Calculated properties

| Formula | Space group | measured | Method | Remark | Result |
|---|---|---|---|---|---|
| K2Ni2(PO4)3 | P212121 | - | DFT (r2SCAN) | the magnetic order is undecided | largest atomic moment 0.96 μB; magnetisation 0.00 T |
| cubic ScTh2Ca | #225 | - | DFT (r2SCAN) | - | volume 31.4 Å³/atom |
| Ga2O3 | Immm | Ga2O3 (β, C2/m): shear modulus = 88 GPa (298 K, Voigt average of measured single-crystal stiffnesses), Young's modulus = 261 GPa (single crystal, nanomechanical resonators) | DFT (r2SCAN) | - | shear modulus 94 GPa; Young's modulus 241 GPa |
| orthorhombic VGaO3 | #33 | - | r2SCAN+U | - | density 5.38 g/cm³ |
| monoclinic ZrY2N2S2 | #14 | - | r2SCAN+rVV10 | - | density 4.71 g/cm³; energy above competing phases 22 meV/atom; cohesive energy 6.51 eV/atom |
| cubic Os4UPa | #216 | - | DFT (r2SCAN) | - | density 19.07 g/cm³; energy above competing phases 64 meV/atom; cohesive energy 7.60 eV/atom; states at Fermi level 1.34 per eV per atom |
| orthorhombic Ir2PdBiO6 | #65 | - | DFT (r2SCAN) | - | net moment 0.00 μB/atom |
| monoclinic InNiC | #6 | - | DFT (r2SCAN) | - | density 6.95 g/cm³; energy above competing phases 67 meV/atom; cohesive energy 4.97 eV/atom; states at Fermi level 0.37 per eV per atom |
| monoclinic Sn2SiTe6 | #14 | - | r2SCAN+rVV10 | - | density 5.65 g/cm³; energy above competing phases 40 meV/atom; cohesive energy 3.11 eV/atom; states at Fermi level 0.26 per eV per atom |
| rhombohedral Fe5CrTi6N2 | #166 | - | DFT (r2SCAN) | - | largest atomic moment 2.40 μB; magnetisation 0.43 T; size of the spin polarisation at Fermi level 21 % |
| hexagonal scandium monosulphide | #194 | - | r2SCAN+rVV10 | - | net moment 0.00 μB/atom |
| monoclinic RuSn2Se6 | #11 | - | r2SCAN+rVV10 | - | volume 24.2 Å³/atom |